Calculated properties

DFT (r2SCAN) gives manganese solute at the Σ7 CSL symmetric tilt boundary (321)[-111] in fcc rhodium (solute on the Rh site 2.4 Å away from the interface plane, boundary area of 0.81 nm² per solute atom) (remark: this method missed its lab check) an E_seg relative to a substitutional site in bulk Rh (negative if bound) of 0.00 eV.